Calculated properties

## SrNiN₃ (space group C2/m, No. 12)
r2SCAN results
3d-projected electron count per Ni site in the occupied bands: 8.4
centre of gravity of the occupied Ni 3d states with respect to the top of the valence band: -2.79 eV
2p-projected electron count per N site in the occupied bands: 3.5
centre of gravity of the occupied N 2p states with respect to the top of the valence band: -5.44 eV